{"formula": "wurtzite aluminium nitride", "case": "Ga substitutional on Al neighboring a missing Al atom, charge -2, spin 1/2, about Cs symmetry, nucleus: Al with 4 N at 1.88 to 1.90 Å, 4.6 Å from the atom with the most spin, mean of 2 alike", "xc": "PBEsol on HSE06 geometries", "remark": "the isotropic part lacks core polarization", "isotropic ²⁷Al hyperfine coupling a [MHz]": -0.42, "axial ²⁷Al hyperfine coupling b (A∥ = a + 2b) [MHz]": 1.19}
{"formula": "alpha-aluminum(III) oxide", "sg": "R3̄c", "case": "C substitutional on Al neighboring a Ca substitutional on Al, charge -1, spin 1/2, about C1 symmetry, nucleus: Al with 6 O at 1.80 to 2.10 Å, 3.16 Å from the atom with the most spin", "xc": "r2SCAN on HSE06 geometries", "remark": "the isotropic part lacks core polarization", "isotropic ²⁷Al hyperfine coupling a [MHz]": 16.4, "axial ²⁷Al hyperfine coupling b (A∥ = a + 2b) [MHz]": 1.69}